Simulation summary

PBEsol run on tetragonal manganese thorium nitride (MnTh2N4) (space group No. 139), (1 1 4)-oriented surface finished: work function = 3.00 eV
r2SCAN run on LiTi3CN3 (space group Pm-3m) finished: magnetic moment = 0.00 μB/atom
HSE06 run on monoclinic silicon pyrophosphate (space group No. 15) finished: calculated band gap = 7.39 eV
r2SCAN run on monoclinic KSb3S6 (space group No. 15) finished: formation energy = -0.46 eV/atom
r2SCAN run on trigonal lanthanum oxide (La3O4) (space group No. 162) finished: calculated least direct gap = 0.97 eV
r2SCAN run on monoclinic Mn3O2S (space group No. 12) finished: formation energy = -1.58 eV/atom
r2SCAN run on monoclinic zirconium molybdenum oxide (ZrMoO4) (space group No. 14) finished: magnetic moment = 0.00 μB/atom
SCAN run on Cs2As3 (space group Fmmm) finished: calculated least direct gap = 0.67 eV
r²SCAN+rVV10 run on monoclinic manganese scandium sulfide (Mn2Sc2S5) (space group No. 8) finished: magnetic moment = 0.00 μB/atom
r2SCAN run on tetragonal yttrium orthovanadate (space group No. 141) finished: formation energy = -3.29 eV/atom
r2SCAN run on Ga3Ge2 (space group Cmmm) finished: formation energy = 0.19 eV/atom
r²SCAN+rVV10 run on orthorhombic Ga2SiTe5 (space group No. 36) finished: volume = 31.4 Å³/atom
HSE06 run on orthorhombic cesium magnesium germanide (Cs6MgGe8) (space group No. 42) finished: formation energy = -0.24 eV/atom
r2SCAN run on monoclinic LiSi3N4 (space group No. 8) finished: volume = 11.3 Å³/atom
HSE06 run on zinc blende magnesium telluride finished: calculated band gap = 3.28 eV [measured: band gap = 3.4 eV (zincblende, direct, low temperature)]
r²SCAN+rVV10 run on NiAs2S4 (space group P21/m) finished: density = 3.94 g/cm³, energy above competing phases = 33 meV/atom, cohesive energy = 3.59 eV/atom